When C12H14Cu3I3N4S (P-1) is calculated with r²SCAN+rVV10, the number of electrons in occupied 3d states per Cu atom is 9.8, the DOS-weighted average of E − E_VBM over occupied Cu 3d states is -1.38 eV, the number of electrons in occupied 2p states per C atom is 2.6, the DOS-weighted average of E − E_VBM over occupied C 2p states is -6.45 eV, the number of electrons in occupied 2p states per N atom is 3.3 and the DOS-weighted average of E − E_VBM over occupied N 2p states is -5.82 eV.
We ran r2SCAN on LiAc4PtO8 (Cmmm, #65) and found that its number of electrons in occupied 5d states per Pt atom is 7.9, its DOS-weighted average of E − E_VBM over occupied Pt 5d states is -2.89 eV, its number of electrons in occupied 6d states per Ac atom is 1.1, its DOS-weighted average of E − E_VBM over occupied Ac 6d states is -2.14 eV, its number of electrons in occupied 5f states per Ac atom is 0.4 and its DOS-weighted average of E − E_VBM over occupied Ac 5f states is -1.56 eV.
We ran r2SCAN on Ba3AgTl2 (Cmmm) and found that its number of electrons in occupied 5p states per Ba atom is 6.0, its Ba 5p-band center vs. E_F (occupied states) is -14.31 eV, its number of electrons in occupied 4d states per Ag atom is 9.9, its Ag 4d-band center vs. E_F (occupied states) is -4.81 eV, its number of electrons in occupied 6s states per Tl atom is 1.7 and its Tl 6s-band center vs. E_F (occupied states) is -6.36 eV.
We ran r2SCAN on TaCrGe (Pnma) and found that its number of electrons in occupied 4p states per Ge atom is 3.1 and its Ge 4p-band center vs. E_F (occupied states) is -4.12 eV.
When Ti4Rh7Ge6 (Im-3m) is calculated with r2SCAN, the number of electrons in occupied 3d states per Ti atom is 2.8, the Ti 3d-band center vs. E_F (occupied states) is -2.43 eV, the number of electrons in occupied 4d states per Rh atom is 8.3, the Rh 4d-band center vs. E_F (occupied states) is -3.40 eV, the number of electrons in occupied 4s states per Ge atom is 1.4 and the Ge 4s-band center vs. E_F (occupied states) is -9.80 eV.
When ScZr3N (P21/c) is calculated with r2SCAN, the number of electrons in occupied 3d states per Sc atom is 1.7, the Sc 3d-band center vs. E_F (occupied states) is -0.85 eV, the number of electrons in occupied 4d states per Zr atom is 2.9, the Zr 4d-band center vs. E_F (occupied states) is -1.58 eV, the number of electrons in occupied 2p states per N atom is 4.1 and the N 2p-band center vs. E_F (occupied states) is -4.74 eV.
When C5H8N6O (P-1, #2) is calculated with r²SCAN+rVV10, the number of electrons in occupied 2p states per N atom is 3.8 and the DOS-weighted average of E − E_VBM over occupied N 2p states is -5.01 eV.
We ran r²SCAN+rVV10 on La2RhAs2 (P6_3/mmc, #194) and found that its number of electrons in occupied 5d states per La atom is 1.9, its number of electrons in occupied 4f states per La atom is 0.2, its La 4f-band center vs. E_F (occupied states) is -1.31 eV, its number of electrons in occupied 4d states per Rh atom is 8.4, its Rh 4d-band center vs. E_F (occupied states) is -1.96 eV and its number of electrons in occupied 4s states per As atom is 1.5.
We ran r²SCAN+rVV10 on K2MnCr2Te6 (C2/m, #12) and found that its number of electrons in occupied 5s states per Te atom is 1.8, its Te 5s-band center vs. E_F (occupied states) is -11.22 eV, its number of electrons in occupied 5p states per Te atom is 4.6 and its Te 5p-band center vs. E_F (occupied states) is -2.79 eV.
We ran r²SCAN+rVV10 on C24H32Cl2N8O2Pt (P-1, #2) and found that its number of electrons in occupied 2p states per C atom is 2.8, its DOS-weighted average of E − E_VBM over occupied C 2p states is -5.18 eV, its number of electrons in occupied 2p states per O atom is 4.0, its DOS-weighted average of E − E_VBM over occupied O 2p states is -5.88 eV, its number of electrons in occupied 3p states per Cl atom is 5.5 and its DOS-weighted average of E − E_VBM over occupied Cl 3p states is -2.30 eV.
We ran r2SCAN on NiIrB (Fdd2, #43) and found that its number of electrons in occupied 3d states per Ni atom is 8.8, its Ni 3d-band center vs. E_F (occupied states) is -1.69 eV, its number of electrons in occupied 5d states per Ir atom is 7.8, its Ir 5d-band center vs. E_F (occupied states) is -4.01 eV, its number of electrons in occupied 2p states per B atom is 2.6 and its B 2p-band center vs. E_F (occupied states) is -5.10 eV.
We ran r2SCAN on Ir2Al3 (P-3m1, #164) and found that its number of electrons in occupied 5d states per Ir atom is 8.2, its Ir 5d-band center vs. E_F (occupied states) is -3.13 eV, its number of electrons in occupied 3p states per Al atom is 2.0 and its Al 3p-band center vs. E_F (occupied states) is -4.02 eV.
When K3TlF6 (P2_1/c, #14) is calculated with r2SCAN, the number of electrons in occupied 2p states per F atom is 5.7 and the DOS-weighted average of E − E_VBM over occupied F 2p states is -0.95 eV.
We ran r2SCAN on Ba2Pd6AlSn (C2/m, #12) and found that its number of electrons in occupied 5s states per Sn atom is 1.4, its Sn 5s-band center vs. E_F (occupied states) is -7.94 eV, its number of electrons in occupied 5p states per Sn atom is 2.9 and its Sn 5p-band center vs. E_F (occupied states) is -2.83 eV.
When CrNi2Pt9 (P4/mmm) is calculated with r2SCAN, the number of electrons in occupied 3d states per Cr atom is 4.9, the Cr 3d-band center vs. E_F (occupied states) is -2.24 eV, the number of electrons in occupied 3d states per Ni atom is 8.7, the Ni 3d-band center vs. E_F (occupied states) is -2.00 eV, the number of electrons in occupied 5d states per Pt atom is 8.9 and the Pt 5d-band center vs. E_F (occupied states) is -3.67 eV.
When Ca3PtN (Pnma, #62) is calculated with r2SCAN, the number of electrons in occupied 5d states per Pt atom is 9.6, the Pt 5d-band center vs. E_F (occupied states) is -2.80 eV, the number of electrons in occupied 2p states per N atom is 4.9 and the N 2p-band center vs. E_F (occupied states) is -2.01 eV.